Simulation summary

CdSiBr$_6$ [R$\bar{3}$]; PBEsol; mean electron effective mass: 0.28 m_e
ordered Mg$_{0.8}$Zn$_{0.2}$O [I4/mmm]; PBEsol+D3(BJ); mean electron effective mass: 0.34 m_e
Ga$_2$SrS$_2$Se$_2$ [Cccm]; r²SCAN; mean electron effective mass: 0.43 m_e
ScLuCCl$_2$ [P2/m]; LDA; mean electron effective mass: 0.49 m_e
Ac4N2Se2O [Cm]; r²SCAN (remark: doubtful); mean electron effective mass: 0.41 m_e
YInCO [P63mc]; MS-B86bl; mean electron effective mass: 0.27 m_e
BeMgSe$_2$ [I$\bar{4}$2d]; r²SCAN; mean electron effective mass: 0.38 m_e
SiGe$_3$S$_6$Se$_2$ [P1]; r2SCAN+D3(BJ); mean electron effective mass: 0.74 m_e
AgScBaS$_2$Te [Cmcm]; vdW-DF; mean electron effective mass: 0.96 m_e
TiSi3C4 [R3m]; AM05; mean electron effective mass: 0.92 m_e
Ag$_2$GeTe$_2$O [Cmc2$_1$]; r2SCAN+rVV10 (remark: doubtful: the gap is so narrow that the bands may be inverted); mean electron effective mass: 0.41 m_e
Li5GaO4 [P2/m]; PBEsol; mean electron effective mass: 0.53 m_e